Simulation summary

Q: What does optB88-vdW//rev-vdW-DF2 give for cyclo[CH₂CHCHCH₂CHCHCHCH]* + O* → cyclo[CH₂CHCHCHCHCHCHCH]* + OH* on Rh(100) (remark: the same calculation in rev-vdW-DF2 missed its lab check)?
A: The E_act vs. separately adsorbed reactants is 1.12 eV.

Q: What does rev-vdW-DF2 give for the reaction Ru(cymene)(tmm)* + O* → Ru(cyclo[C(CH(CH3)2)CHCHC(CH2)CHCH])(tmm)* + OH* on Ru(0001) precovered with 5.0 O per nm² (1.59 nm² cell, cymene: p-cymene, tmm: trimethylenemethane) (remark: this method missed its lab check on clean surfaces' barriers)?
A: The E_act vs. separately adsorbed reactants is 1.23 eV.

Q: What does r2SCAN+rVV10//rev-vdW-DF2 give for the reaction Ir(acac)(CO)2* + H* → Ir(CO)2* + Hacac* on Ir(211) precovered with 5.5 H per nm² (1.82 nm² cell, Hacac: acetylacetone (enol), acac: acetylacetonate) (remark: the same calculation in rev-vdW-DF2 missed its lab check on clean surfaces' barriers; an adsorbed state may be short-lived; the barrier may be too low, as DFT didn't follow the whole path; DFT didn't follow the whole path)?
A: The E_act vs. separately adsorbed reactants is 1.26 eV.

Q: What does RPBE//rev-vdW-DF2 give for the conversion of adsorbed Hf(NH)Br₃ and adsorbed hydrogen into adsorbed Hf(NH)Br₂ and adsorbed HBr on Hf/N-terminated HfN(100) (remark: close to its periodic image, so may depend on the cell's size; freeing the products takes more than this barrier; the path's real top is probably higher; probably too high; only an estimate, as no saddle converged; a reactant or product has no intact minimum)?
A: The E_act vs. separately adsorbed reactants is 3.03 eV.

Q: What does r2SCAN+rVV10//rev-vdW-DF2 give for the reaction MoO2Br2* + SiCl3* → MoO2Br* + SiBrCl3* on Si-terminated Mo5Si3(110) (remark: the same calculation in rev-vdW-DF2 missed its lab check; only an estimate, as no saddle converged)?
A: The E_act vs. separately adsorbed reactants is 1.48 eV.

Task: estimate the optB88-vdW//rev-vdW-DF2 result for the elementary step MoBr₂* + H* → MoBr* + HBr* on hexagonal MoSi₂(101̄1) with Si termination (remark: the same calculation in rev-vdW-DF2 missed its lab check).
Answer: E_act vs. separately adsorbed reactants 1.27 eV

Q: What does r2SCAN+rVV10//rev-vdW-DF2 give for Ni(TMEDA)Cl₂* + AlH(CH₃)₂* → Ni(TMEDA)Cl* + AlH(CH₃)₂Cl* on Al-terminated Ni₂Al₃(101̄1) (tmeda: tetramethylethylenediamine) (remark: the same calculation in rev-vdW-DF2 missed its lab check; a lower path, on which other bonds change too, may exist; a much lower path may exist)?
A: The E_act vs. separately adsorbed reactants is 1.24 eV.

Q: What does RPBE//rev-vdW-DF2 give for the reaction H2* + Cl* → HCl* + H* on Si-terminated Mo3Si(110) precovered with 8.9 Cl per nm² (surface cell area 1.35 nm²) (remark: the layer rearranges into a higher form than its reference, and a lower one may exist; the barrier may be too low, as DFT didn't follow the whole path)?
A: The E_act vs. separately adsorbed reactants is 1.14 eV and the reverse activation energy relative to the separately adsorbed products is 2.19 eV.